Ag3TaSSe3 (space group R3m)
functional: DFT-PBEsol
elastic Debye temperature: 161.9 K